1. Ca1 O4 Ti2 (No. 63), Sb-for-Ca substitution (SbCa), 1/6 substitution: HSE06 (remark: doubtful: the cell isn't fully relaxed) DOS near E_F (about ±0.4 eV) 0.112 states/eV per atom
2. Co1 Ir1 La6 (No. 148), Pd-for-Co substitution (PdCo), 1/4 substitution: SG4 DOS near E_F (about ±0.4 eV) 1.205 states/eV per atom
3. Ag2CdSiS3Te (Cm), Br substituting for Te, 1 in 4: HSE06 calculated maximum bandgap in the neighbourhood of the Fermi energy 1.243 eV, calculated HOMO-LUMO gap 0.000 eV
4. Cu6 Pt1 (No. 148): r²SCAN lattice parameter a 6.808 Å, c-axis lattice parameter 6.324 Å, density 11.31 g cm⁻³, average distance from each atom to its closest neighbor 2.539 Å, minimum atomic pair distance r_min 2.531 Å
5. half-Heusler VCoGe, As-for-Ge substitution (As(Ge)), 1/8 substitution: PET-OMat-S (machine-learned potential) substitution energy E_sub -0.31 eV
6. Ag2 Cu3 Hg2 Pt1 (No. 47): r²SCAN formation energy from the elements 0.08 eV atom⁻¹
7. In4 Sc4 Y5 (No. 87), (101) surface, film 13.2 angstroms in thickness: LDA DOS near E_F (about ±0.2 eV) 1.278 states/eV per atom
8. As2 Ga4 N1 P1 (No. 121), Al-for-Ga substitution (AlGa), 1/16 substitution: PBEsol+D3 (remark: doubtful: it includes the strain energy of another functional's geometry) substitution energy E_sub -0.63 eV
9. Cu1 Mg4 Rh1 (No. 97): rMS-RPBEl DOS near E_F (about ±0.2 eV) 0.236 states/eV per atom
10. AuCu3In (Imma): HSE06 DOS near E_F (about ±0.2 eV) 0.237 states/eV per atom
11. O6 Sb1 Sc1 Sr2, (010) surface slab, thickness ≈ 11 Å: HSE06 E_vac − E_CBM 3.27 eV
12. AuPd2InSn2 (P-3m1), (10-10) surface, 4.0 Å film: HSE06 (remark: doubtful) electron work function 4.40 eV
13. Ag1 Ga1 S1 Te1 (No. 24), Se-for-Te substitution (SeTe), 1/8 substitution: PBEsol substitution energy E_sub -0.47 eV
14. Fe1 Sc6 Zn5 (No. 12), Y-for-Sc substitution (YSc) (next to 1 Fe, 6 Sc and 7 Zn), 1/12 substitution: PBEsol DOS near E_F (about ±0.4 eV) 0.708 states/eV per atom
15. Cu2CdSnS4 (Pmn21): r²SCAN lattice parameter a 7.852 Å, lattice parameter b 6.720 Å, c-axis lattice parameter 6.430 Å
16. La2 O6 Pb1 Ti1 (No. 146), F-for-O substitution (FO) (site 1 of 2), 1/24 substitution: PBEsol lattice parameter a 5.914 Å, c-axis lattice parameter 15.27 Å, average nearest-neighbor distance at the doped site 2.369 Å, ΔV_atom/V_atom 1.506 %
17. Ba3Bi4O12 (Im-3), neutral Bi interstitial, 38-atom cell, from the pure elements: optPBE-vdW (remark: doubtful: it includes the strain energy of another functional's geometry) E_f -3.16 eV
18. B2 Ba1 Bi1 O7 Sb1 (No. 146): vdW-DF3-opt1 (remark: doubtful: it includes the strain energy of another functional's geometry) formation energy referenced to the R32 phases of BaSb2B2O7 and BaBi2B2O7 0.888 meV per atom
19. Ir2 Ni1 Sc3 (No. 164), Co-for-Ir substitution (CoIr) (site 2 of 3), 1/12 substitution: HSE06 DOS near E_F (about ±0.4 eV) 0.394 states/eV per atom
20. Au1 Sc1 Y2 (No. 44), (010) surface, film 10.2 angstroms in thickness: MS-B86bl DOS near E_F (about ±0.2 eV) 1.510 states/eV per atom
21. TiCoGe (P63mc): PET-OMat-S (machine-learned potential) G_VRH 58.03 GPa, aggregate Young's modulus Y (VRH) 153.3 GPa, second-order elastic constant C11 262.4 GPa, second-order elastic constant C12 132.4 GPa, second-order elastic constant C13 104.0 GPa, second-order elastic constant C33 148.8 GPa
22. Ti7Co6 (R-3m), neutral O interstitial, 52-atom cell, Co-rich: r²SCAN E_f -2.79 eV
23. Hf1 Pt2 Se8 Sn1 (No. 12), neutral vacancy on the Se sublattice (VSe) (site 2 of 4), relative to the pure elements, supercell of 24 atoms: rVV10 E_f 1.87 eV
24. C1 N3 S3 Sc8 (No. 166), neutral C-on-N antisite (CN), relative to the pure elements, supercell of 60 atoms: mBEEF (remark: doubtful: it includes the strain energy of another functional's geometry) E_f 2.12 eV
25. B2 Os3 U1 (No. 191): optB86b-vdW DOS near E_F (about ±0.4 eV) 0.771 states/eV per atom, spin polarization P close to the Fermi level 21.24 %, largest atomic spin magnetic moment 1.260 μ_B
26. Al1 Lu1 Mg1 O4 (No. 160): r²SCAN calculated band-gap energy 4.37 eV
27. BaI2 (P31m), Se substituting for I (4-fold site), 1 in 18: r²SCAN calculated maximum bandgap in the neighbourhood of the Fermi energy 2.153 eV, calculated HOMO-LUMO gap 1.092 eV
28. InGa5N5As (Cm): LDA DOS near E_F (about ±0.4 eV) 0.050 states/eV per atom
29. F6 Li1 Tc1 (No. 225), neutral vacancy on the F sublattice (VF), 32 atoms/cell: PBEsol (remark: doubtful: the average over energy may be far from the value at the Fermi level itself, and can even change the other way) DOS near E_F (about ±0.4 eV) 1.032 states/eV per atom
30. hexagonal MnCoGe, Pb-for-Mn substitution (PbMn), 1/12 substitution: r²SCAN DOS near E_F (about ±0.4 eV) 0.512 states/eV per atom, spin polarization P close to the Fermi level -18.06 %, total magnetization of the cell 48.13 μ_B, largest atomic spin magnetic moment 3.887 μ_B
31. In2 Se4 Zn1 (No. 156), atomically thin sheet, 1 monolayer: HSE06+D3(BJ) (remark: doubtful: the run may have ended in a false, metastable or unconverged electronic or spin state) ionization potential (IP) 6.87 eV
32. Ni8 Rh1 Ta2 (No. 2): MACE-MPA-0 (machine-learned potential) mean atomic volume 12.4 A^3/atom